Within G0W0 from r2SCAN, AuSb in Fm-3m, No. 225 is found to have a lifetime of electrons at 2 eV by G0W0 of 5.9 fs, an inelastic mean free path of electrons at 2 eV by G0W0 of 8.0 nm, an inelastic mean free path of electrons at 5 eV by G0W0 of 2.8 nm, a lifetime of holes at 2 eV by G0W0 of 8.1 fs and an inelastic mean free path of holes at 2 eV by G0W0 of 9.5 nm.

Within G0W0 from r2SCAN, Sb2SrZn2 in I4/mmm, No. 139 is found to have a lifetime of electrons at 2 eV by G0W0 of 17.3 fs, an inelastic mean free path of electrons at 2 eV by G0W0 of 8.7 nm, an inelastic mean free path of electrons at 5 eV by G0W0 of 2.1 nm, a lifetime of holes at 2 eV by G0W0 of 10.6 fs and an inelastic mean free path of holes at 2 eV by G0W0 of 6.9 nm.

Al10Tc2Th in Cmcm, No. 63 was studied in G0W0 from r2SCAN, where its lifetime of electrons at 2 eV by G0W0 equals 10.3 fs, its inelastic mean free path of electrons at 2 eV by G0W0 equals 2.0 nm, its inelastic mean free path of electrons at 5 eV by G0W0 equals 0.6 nm, its lifetime of holes at 2 eV by G0W0 equals 5.9 fs and its inelastic mean free path of holes at 2 eV by G0W0 equals 1.36 nm.

Hg3Sr4Tl in I4/mmm, No. 139 was studied in G0W0 from r2SCAN, where its lifetime of electrons at 2 eV by G0W0 equals 5.7 fs, its inelastic mean free path of electrons at 2 eV by G0W0 equals 2.9 nm, its inelastic mean free path of electrons at 5 eV by G0W0 equals 0.7 nm, its lifetime of holes at 2 eV by G0W0 equals 1.6 fs and its inelastic mean free path of holes at 2 eV by G0W0 equals 1.0 nm.